Q: What does ωB97X-D3(BJ) give for the gas-phase oxidative addition Ru(Me-amd)2(CO) + CH4 → RuH(Me-amd)2(CH3)(CO) (Me-amd: N,N'-dimethylacetamidinate) (remark: a species has a lower, rearranged form; the path may end in a higher isomer of the product)?
A: The S(products) − S(reactants) at 298 K and 1 bar is -144.7 J/(mol K) and the reaction zero-point energy change ΔE_ZPE is 5.4 kJ/mol.